At the DFT-PBEsol level, a (001) slab of YAs (around 12 angstroms thick, outermost yttrium swapped out for scandium) shows a work function of 4.52 eV.

At the DFT (LDA) level, the (11-20) surface of CaIn2 (P63/mmc) (4.9 Å film) shows a work function of 3.52 eV.